Calculated properties

intermetallic Fe7Co11 (space group P4/mmm, #123) by r2SCAN => ΔEf -0.17 eV per atom
titanium cobalt arsenide (TiCoAs) (space group Pnma, #62) by r2SCAN => B0 194 GPa
LuSiO (space group R-3m) by r2SCAN => G-modulus 74 GPa, tensile modulus 184 GPa
NiPd2Hg2Al2 (space group Cmmm), (010) surface, no spin by r2SCAN => work function φ 4.33 eV